r2SCAN gives NiPd₂Sn₄ (C2/m, monoclinic) a mean Bader basin volume V_Bader of Ni of 14.4 Å3, a mean Bader basin volume V_Bader of Pd of 20.3 Å3 and a mean Bader basin volume V_Bader of Sn of 21.6 Å3. r2SCAN gives ScRuGe (Pnma) a mean Bader basin volume V_Bader of Sc of 11.1 Å3, a mean Bader basin volume V_Bader of Ru of 21.0 Å3 and a mean Bader basin volume V_Bader of Ge of 18.2 Å3. r2SCAN predicts that AgAuZnAl (F4̄3m, cubic) has a mean Bader basin volume V_Bader of Ag of 18.3 Å3, a mean Bader basin volume V_Bader of Au of 24.1 Å3, a mean Bader basin volume V_Bader of Zn of 12.0 Å3 and a mean Bader basin volume V_Bader of Al of 8.4 Å3. r2SCAN predicts that HfFe₄Cu (F4̄3m, cubic) has a mean Bader basin volume V_Bader of Hf of 13.6 Å3, a mean Bader basin volume V_Bader of Fe of 13.1 Å3 and a mean Bader basin volume V_Bader of Cu of 14.2 Å3. r2SCAN+U predicts that LiV₃O₃F₇ (P1, triclinic) has a mean Bader basin volume V_Bader of Li of 3.3 Å3, a mean Bader basin volume V_Bader of V of 7.0 Å3, a mean Bader basin volume V_Bader of O of 14.6 Å3 and a mean Bader basin volume V_Bader of F of 14.2 Å3. r2SCAN gives HfCu₄Al₈ (I4/mmm, tetragonal) a mean Bader basin volume V_Bader of Hf of 16.8 Å3, a mean Bader basin volume V_Bader of Cu of 18.6 Å3 and a mean Bader basin volume V_Bader of Al of 12.0 Å3. r2SCAN gives Ca3Cu8Sn4 (P63mc) a mean Bader basin volume V_Bader of Ca of 14.3 Å3, a mean Bader basin volume V_Bader of Cu of 15.4 Å3 and a mean Bader basin volume V_Bader of Sn of 27.2 Å3. r2SCAN+rVV10 gives RbPdTe (C2/m) a mean Bader basin volume V_Bader of Rb of 29.6 Å3, a mean Bader basin volume V_Bader of Pd of 24.8 Å3 and a mean Bader basin volume V_Bader of Te of 42.4 Å3. r2SCAN+rVV10 predicts that IrV₅Te₁₂ (Cm, monoclinic) has a mean Bader basin volume V_Bader of Ir of 19.6 Å3, a mean Bader basin volume V_Bader of V of 11.4 Å3 and a mean Bader basin volume V_Bader of Te of 32.7 Å3. r2SCAN+rVV10 predicts that PbGa2Br8 (C2/m) has a mean Bader basin volume V_Bader of Pb of 25.9 Å3, a mean Bader basin volume V_Bader of Ga of 12.6 Å3 and a mean Bader basin volume V_Bader of Br of 39.6 Å3. r2SCAN+rVV10 predicts that C₁₄H₃₂Cl₈Fe₂N₄O₆ (P1̄, triclinic) has a mean Bader basin volume V_Bader of N of 8.7 Å3, a mean Bader basin volume V_Bader of H of 4.8 Å3, a mean Bader basin volume V_Bader of Fe of 8.8 Å3, a mean Bader basin volume V_Bader of C of 7.5 Å3, a mean Bader basin volume V_Bader of O of 16.0 Å3 and a mean Bader basin volume V_Bader of Cl of 31.8 Å3. r2SCAN+rVV10 gives La6Pt2AsSe3 (C2/m) a mean Bader basin volume V_Bader of La of 22.8 Å3, a mean Bader basin volume V_Bader of Pt of 34.4 Å3, a mean Bader basin volume V_Bader of As of 34.2 Å3 and a mean Bader basin volume V_Bader of Se of 33.9 Å3.